First-principles data

crystal  space group  system  functional  result  measured
Pb3MgO  Pm-3m, no. 221  -  MACE-MPA-0 (machine-learned potential)  arithmetic mean of the Voigt and Reuss shear moduli 11.12 GPa; polycrystalline Young's modulus (Hill) 31.30 GPa; stiffness matrix element C11 91.88 GPa; stiffness matrix element C12 38.08 GPa; stiffness matrix element C44 5.56 GPa; polycrystalline Poisson's ratio ν (Hill average) 0.407  -
PdAu6In  I4/mmm, no. 139  -  PET-OMat-S (machine-learned potential)  arithmetic mean of the Voigt and Reuss shear moduli 16.83 GPa; polycrystalline Young's modulus (Hill) 48.33 GPa; stiffness matrix element C11 140.9 GPa; stiffness matrix element C12 125.0 GPa; stiffness matrix element C13 116.0 GPa; stiffness matrix element C33 136.9 GPa  -
Ba2SrCdTe4  P2/m, no. 10  -  PET-OMat-S (machine-learned potential)  arithmetic mean of the Voigt and Reuss shear moduli 12.15 GPa; polycrystalline Young's modulus (Hill) 32.18 GPa; polycrystalline Poisson's ratio ν (Hill average) 0.324; aggregate compressional wave velocity VP 2.981 km s⁻¹; transverse elastic wave velocity in the polycrystal 1.522 km s⁻¹; Debye temperature (elastic) 149.7 K  -
LaGaB2O6  R-3, no. 148  -  DFT-r2SCAN  arithmetic mean of the Voigt and Reuss shear moduli 56.55 GPa; polycrystalline Young's modulus (Hill) 151.9 GPa; stiffness matrix element C11 312.2 GPa; stiffness matrix element C12 134.6 GPa; stiffness matrix element C13 112.9 GPa  -
YTiCu6  Pmm2, no. 25  -  SevenNet-l3i5 (machine-learned potential)  arithmetic mean of the Voigt and Reuss shear moduli 25.53 GPa; polycrystalline Young's modulus (Hill) 70.63 GPa; polycrystalline Poisson's ratio ν (Hill average) 0.383; aggregate compressional wave velocity VP 4.292 km s⁻¹; transverse elastic wave velocity in the polycrystal 1.868 km s⁻¹; Debye temperature (elastic) 256.4 K  -
Nb3Ti4Ge4  Immm, no. 71  -  SevenNet-l3i5 (machine-learned potential)  arithmetic mean of the Voigt and Reuss shear moduli 37.51 GPa; polycrystalline Young's modulus (Hill) 103.5 GPa; polycrystalline Poisson's ratio ν (Hill average) 0.379; aggregate compressional wave velocity VP 5.349 km s⁻¹; transverse elastic wave velocity in the polycrystal 2.361 km s⁻¹; Debye temperature (elastic) 308.2 K  -
rock-salt niobium carbide  -  -  MEAM (force field)  arithmetic mean of the Voigt and Reuss shear moduli 166.3 GPa; polycrystalline Young's modulus (Hill) 429.3 GPa; stiffness matrix element C11 552.5 GPa; stiffness matrix element C12 235.7 GPa; stiffness matrix element C44 171.8 GPa; polycrystalline Poisson's ratio ν (Hill average) 0.290  shear modulus 182 GPa, Young's modulus 580 GPa, C11 620 GPa (rock salt, single crystal), C12 200 GPa (rock salt, single crystal), C44 150 GPa (rock salt, single crystal), Poisson's ratio 0.22 (cubic, 293 K)
Ti4RuNiAl6  Imm2, no. 44  -  MACE-MPA-0 (machine-learned potential)  arithmetic mean of the Voigt and Reuss shear moduli 64.85 GPa; polycrystalline Young's modulus (Hill) 168.2 GPa; polycrystalline Poisson's ratio ν (Hill average) 0.297; aggregate compressional wave velocity VP 6.897 km s⁻¹; transverse elastic wave velocity in the polycrystal 3.708 km s⁻¹; Debye temperature (elastic) 499.2 K  -
BaAl2Fe2O7  P63/m  at 4.5 GPa  DFT-PBEsol  arithmetic mean of the Voigt and Reuss shear moduli 65.93 GPa; polycrystalline Young's modulus (Hill) 174.2 GPa; stiffness matrix element C11 242.4 GPa; stiffness matrix element C12 130.4 GPa; stiffness matrix element C13 104.7 GPa; stiffness matrix element C33 300.2 GPa  -
Ca2Ag2AlSn3  Cm, no. 8  under 0.5 GPa pressure  SevenNet-l3i5 (machine-learned potential)  arithmetic mean of the Voigt and Reuss shear moduli 13.69 GPa; polycrystalline Young's modulus (Hill) 37.82 GPa; polycrystalline Poisson's ratio ν (Hill average) 0.381; aggregate compressional wave velocity VP 3.489 km s⁻¹; transverse elastic wave velocity in the polycrystal 1.529 km s⁻¹; Debye temperature (elastic) 178.0 K  -
Cu2CdHfSe4  Aem2, no. 39  -  SevenNet-0 (machine-learned potential)  arithmetic mean of the Voigt and Reuss shear moduli 8.88 GPa; polycrystalline Young's modulus (Hill) 24.96 GPa; highest phonon frequency at q = 0 for the cell used in the calculation 228.1 cm⁻¹; relative energy E_rel (reference: I-42m ordering) 48.14 meV atom⁻¹; polycrystalline Poisson's ratio ν (Hill average) 0.406; aggregate compressional wave velocity VP 3.057 km s⁻¹  -
SrCa3Co2Ag2N2  Fmmm, no. 69  -  DFT-HSE06  arithmetic mean of the Voigt and Reuss shear moduli 41.17 GPa; polycrystalline Young's modulus (Hill) 104.2 GPa; polycrystalline Poisson's ratio ν (Hill average) 0.266; aggregate compressional wave velocity VP 5.081 km s⁻¹; transverse elastic wave velocity in the polycrystal 2.870 km s⁻¹; Debye temperature (elastic) 356.7 K  -